Simulation summary

Compound	Symmetry	Functional	Result
Ba3Br2Cl4	Amm2	r²SCAN	mass density 4.152 g/cm³; mean nearest-neighbour (NN) spacing 3.166 Å; cell parameter a 4.726 Å; cell parameter along the b axis 14.70 Å; unit-cell parameter c 8.219 Å; mean nearest-neighbour (NN) distance of bromine for a coordination number of 4 3.229 Å
orthorhombic Bi1 Cu1 O4	Cmmm	SCAN	density of states within about 0.2 eV of the Fermi energy 0.374 states/eV per atom